Simulation summary

Calculations on the H-Ca pair (H(i)–Ca(Ga)) in hexagonal GaN (Cs geometry, charge q = 0) with r2SCAN yield a H–N bond length at the defect of 1.018 Å, a H...N separation between the hydrogen of the defect and the closest acceptor it points towards of 2.175 Å and a total magnetic moment (spin contribution) of 0 μB.
With PBEsol at r²SCAN's lattice, we obtain for interstitial H in beta-Si3N4 (P6_3/m) (defect charge +1, C3 point symmetry) a H–N bond length at the defect of 1.113 Å and a H...N separation between the hydrogen of the defect and the closest acceptor it points towards of 1.569 Å.
Calculations on the H-N pair (H(i)–N(O)) in hafnon (HfSiO4) (defect charge 0, C1 point symmetry) with PBEsol at r²SCAN's lattice yield a H–N bond length at the defect of 1.041 Å and a H...O separation between the hydrogen of the defect and the closest acceptor it points towards of 2.077 Å.
With RPBE at r²SCAN's lattice, we obtain for the H-Al pair (H(i)–Al(Si)) in sinoite (Si2N2O) (defect charge 0, C1 point symmetry) a H–N bond length at the defect of 1.036 Å and a H...O separation between the hydrogen of the defect and the closest acceptor it points towards of 2.479 Å.
With r2SCAN, we obtain for the H-N pair (H(i)–N(As)) in ZB GaAs (trigonal C_3v center, charge q = +1) a H–N bond length at the defect (64-site supercell, single k-point) of 1.026 Å and a total magnetic moment (spin contribution) of 0 μB.
Calculations on the H-vacancy pair (H(i)–V(B)) in h-BN (P6_3/mmc) (at the experimental lattice constant, q = 0, point group Cs) with r2SCAN yield a H–N bond length at the defect of 1.019 Å, a H...N separation between the hydrogen of the defect and the closest acceptor it points towards of 1.944 Å and a total magnetic moment (spin contribution) of 2 μB.
With RPBE at r²SCAN's lattice, we obtain for the H-N pair (H(i)–N(Te)) in sphalerite ZnTe (trigonal C_3v center, charge q = 0) a H–N bond length at the defect (64-site supercell, single k-point) of 1.030 Å.
With RPBE at r²SCAN's lattice, we obtain for the H-Ga pair (H(i)–Ga(Al)) in w-AlN (Cs geometry, charge q = +1) (remark: the structure may be metastable in r2SCAN) a H–N bond length at the defect of 1.015 Å and a H...N separation between the hydrogen of the defect and the closest acceptor it points towards of 2.494 Å.